| crystal | space group | system | theory | remark | result |
|---|---|---|---|---|---|
| indium gallium zinc oxide | R3m, no. 160 | Fe dopant on a Ga site, ordered cell, q = +1, 4 unpaired spins, no phonon-electron scattering, isotropic average | HSE06 (partly with r2SCAN force constants) + T-matrix and Boltzmann transport | the same calculation in r2SCAN missed its lab check on dopants that give free carriers; the defect's scattering is probably a little low; leaves out scattering by the defect's spin or reorientation; the change in the bonds probably reaches beyond the atoms calculated; the real, disordered material conducts heat much less well | defect density required to reduce the lattice thermal conductivity by 10% at 300 K 3e+20 cm⁻³ |
| cubic indium(III) phosphide | F-43m, no. 216 | Sb dopant on an In site, +1 charge state with 1 unpaired e⁻, excluding scattering by free carriers | r2SCAN + T-matrix and Boltzmann transport | this method missed its lab check on dopants that give free carriers; the defect's scattering is probably a little low; leaves out scattering by the defect's spin or reorientation | defect density required to reduce the lattice thermal conductivity by 10% at 300 K 6.5e+17 cm⁻³; defect density required to reduce the lattice thermal conductivity by 50% at 300 K 2.2e+19 cm⁻³ |
| beta-silicon nitride | P63/m, no. 176 | Mn dopant on a Si site, defects with charge -2 and 5 unpaired electrons, no phonon scattering by free carriers, mean over crystal directions | PBEsol (partly with r2SCAN force constants) + T-matrix and Boltzmann transport | the same calculation in r2SCAN missed its lab check on dopants that give free carriers; the defect's scattering is probably a little low; leaves out scattering by the defect's spin or reorientation; may not be converged in the phonon mesh; this method makes the pure crystal's conductivity far too high; a defect's relative effect may be much too large | defect density required to reduce the lattice thermal conductivity by 10% at 300 K 3.2e+18 cm⁻³; defect density required to reduce the lattice thermal conductivity by 50% at 300 K 4.8e+19 cm⁻³ |
| cassiterite (stannic oxide) | - | C dopant on an O site, q = +4, C relaxed off-site to a vacancy–interstitial-like geometry, no electron–phonon scattering, isotropic average | HSE06 (partly with r2SCAN force constants) + T-matrix and Boltzmann transport | the same calculation in r2SCAN missed its lab check on dopants that give free carriers; the defect's scattering is probably a little low; rough, as a distortion around the defect is nearly unstable | defect density required to reduce the lattice thermal conductivity by 10% at 300 K 4e+18 cm⁻³; defect density required to reduce the lattice thermal conductivity by 50% at 300 K 5.6e+19 cm⁻³ |
| wurtzite AlN | P63mc | As on Al's site, charge -2, As relaxed off the site, no free-carrier scattering, averaged over directions | PBEsol (partly with r2SCAN force constants) + T-matrix and Boltzmann transport | the same calculation in r2SCAN missed its lab check on dopants that give free carriers; the defect's scattering is probably a little low; from a small supercell, whose images affect the defect strongly | defect density required to reduce the lattice thermal conductivity by 10% at 300 K 1.8e+18 cm⁻³; defect density required to reduce the lattice thermal conductivity by 50% at 300 K 2.5e+19 cm⁻³ |
| carbon | Fd-3m, no. 227 | Nb substitutional, charge state +1, off-center Nb, free-carrier scattering neglected | HSE06 (partly with r2SCAN force constants) + T-matrix and Boltzmann transport | the same calculation in r2SCAN missed its lab check on dopants that give free carriers; from a small supercell, whose images affect the defect strongly | defect density required to reduce the lattice thermal conductivity by 10% at 300 K 8.9e+17 cm⁻³; defect density required to reduce the lattice thermal conductivity by 50% at 300 K 1.3e+19 cm⁻³ |
| corundum (aluminum oxide) | - | N dopant on an O site, q = +5, N relaxed off-site to a vacancy–interstitial-like geometry, no electron–phonon scattering, isotropic average | r2SCAN + T-matrix and Boltzmann transport | this method missed its lab check on dopants that give free carriers; the defect's scattering is probably a little low | defect density required to reduce the lattice thermal conductivity by 10% at 300 K 1.5e+19 cm⁻³; defect density required to reduce the lattice thermal conductivity by 50% at 300 K 2.3e+20 cm⁻³ |
| c-silicon | - | Ga substitutional, charge state -1, free-carrier scattering neglected | HSE06 (partly with r2SCAN force constants) + T-matrix and Boltzmann transport | the same calculation in r2SCAN missed its lab check on dopants that give free carriers | defect density required to reduce the lattice thermal conductivity by 10% at 300 K 7.3e+18 cm⁻³; defect density required to reduce the lattice thermal conductivity by 50% at 300 K 1.7e+20 cm⁻³ |
| monoclinic zirconium dioxide | P21/c, no. 14 | H at an interstitial site, +1 charge state, excluding phonon scattering by free carriers, isotropic average | r2SCAN + T-matrix and Boltzmann transport | this method missed its lab check on dopants that give free carriers; the defect's scattering is probably a little low; the host's anharmonic force constants fit less well than usual | defect density required to reduce the lattice thermal conductivity by 10% at 300 K 3.1e+20 cm⁻³ |
| beta-gallium(III) oxide | - | Fe dopant on a Ga site, octahedral Ga site, charge +2, 3 unpaired electrons, no free-carrier scattering, averaged over directions | HSE06 (partly with r2SCAN force constants) + T-matrix and Boltzmann transport | the same calculation in r2SCAN missed its lab check on dopants that give free carriers; the defect's scattering is probably a little low; leaves out scattering by the defect's spin or reorientation; the change in the bonds probably reaches beyond the atoms calculated | defect density required to reduce the lattice thermal conductivity by 10% at 300 K 8.7e+19 cm⁻³ |
| zinc-blende silicon carbide | - | Pd dopant on a Si site, charge state +2, free-carrier scattering neglected | PBEsol (partly with r2SCAN force constants) + T-matrix and Boltzmann transport | the same calculation in r2SCAN missed its lab check on dopants that give free carriers; the defect's scattering is probably a little low; may not be converged in the phonon mesh; from a small supercell, whose images affect the defect strongly | defect density required to reduce the lattice thermal conductivity by 10% at 300 K 1.7e+18 cm⁻³; defect density required to reduce the lattice thermal conductivity by 50% at 300 K 5e+19 cm⁻³ |
| ZB gallium(III) arsenide | - | Se dopant on an As site, charge state +1, free-carrier scattering neglected | HSE06 (partly with r2SCAN force constants) + T-matrix and Boltzmann transport | the same calculation in r2SCAN missed its lab check on dopants that give free carriers; the defect's scattering is probably a little low | defect density required to reduce the lattice thermal conductivity by 10% at 300 K 9.1e+19 cm⁻³ |